First-principles data

r2SCAN+rVV10 predicts that the CrSe7F48 (10-17) surface [R-3] (non-spin-polarized) has a surface formation energy of 0.12 J/m². Experiment gives InP (F-43m) a surface energy of 0.86 J/m² ((110) face, fracture surface energy). r2SCAN+rVV10 gives the zincblende indium(III) phosphide (210) surface a surface formation energy of 1.06 J/m².